Calculated properties

C₁₈H₁₈Br₂N₂O₂ (space group P1̄), under 1 GPa pressure
functional: GW (G₀W₀@PBEsol)
calculated minimum vertical band gap: 5.328 eV

As1 F5 Fr2 O1 (space group I4mm)
functional: r2SCAN+D3(BJ)
remark: doubtful
harmonic mean of the directional hole effective masses: 2.662 m0

YAl2 (space group Fd-3m)
functional: GGA-PBEsol
density: 3.988 g cm⁻³
average distance from each atom to its closest neighbor: 2.919 angstrom
lattice parameter along the a axis: 7.807 angstrom
avg. NN distance at the Y site (16 neighbors): 3.273 angstrom
lab value: density 3.933 g/cm³ (X-ray density), a = 7.86 Å (MgCu2 type (C15))

CH₄N₂Se (space group P2₁2₁2)
functional: HSE06+D3
remark: doubtful: two programs disagree under rVV10
lattice parameter along the a axis: 4.265 angstrom